Crystal, Symmetry, Case, Method, Remark, "ΔEb for h⁺ capture (Marcus), initial charge state -2 [eV]"
monoclinic HfO₂, P2₁/c, "C atom occupying an O lattice site (C(O)), 4-coordinate O site, mean O–Hf bond length 2.20 Å, spin-only moments 1 μB (charge -1) and 0 μB (charge -2)", DD-r2SCAN, "one charge is never the lowest (negative U); the host also self-traps holes; such barriers missed their lab check, and real ones can be far lower", 1.57